| crystal | system | method | mean internuclear distance r of the bonds taking part in the stretch [angstrom] | Cartesian spring constant between the bonded atoms along the internuclear axis [eV/Å²] | length of the H···O hydrogen bond [angstrom] |
|---|---|---|---|---|---|
| α-cristobalite SiO2(101) with 4.9 single silanols per nm² | band of the O-H stretch of weakly hydrogen-bonded OH bonded to Si (the lower in wavenumber of 2 such; 2 modes per cell) at the reacting site before the step O-H* + HfBr4 → O-HfBr3* + HBr, 1.6 nm² cell | r2SCAN+rVV10 | 0.968 | 47.1 | 2.30 |